elemental ruthenium (Ru) [P6<sub>3</sub>/mmc], ordered alloy formed by replacing 1 out of every 16 Ru atoms with V, P-6m2 Ru<sub>15</sub>V simulation cell, zero net charge
functional: r2SCAN meta-GGA
remark: good to about 1 Å³
misfit volume per V solute atom with respect to the pure host: -0.4 Å^3